Simulation summary

NiPdGe2 (Pmn2_1), (001) face by learned potential, on a structure that it relaxed and DFT didn't => H adsorption energy from a machine-learned potential (structure relaxed with the same potential) -0.28 eV, ΔE_ads of CO (ML potential for both geometry optimisation and energy) -0.94 eV, adsorption energy difference E_ads(H) − E_ads(CO) from MLIP relaxations 0.66 eV